Calculated properties

PET-MAD-S 1.6 (machine-learned potential) run on ZrWTe8 in P422 finished: wavenumber of the lowest-lying optical phonon at the Brillouin zone centre (negative if imaginary) = 60.02 cm-1